Computed values

TASK run on a Si vacancy near the interface of SiO2 on Si0.75Ge0.25(110) strained to Si, 6.7 Å into the Si0.75Ge0.25 from interface 1, at a site bonded to 2 Ge + 2 Si (remark: one site in one model; the same calculation in HSE06 missed its lab check) finished: energy of the 0/-1 transition level relative to the valence-band edge of Si₀.₇₅Ge₀.₂₅ = 0.40 eV, energy of the -1/-2 transition level relative to the valence-band edge of Si₀.₇₅Ge₀.₂₅ = 0.77 eV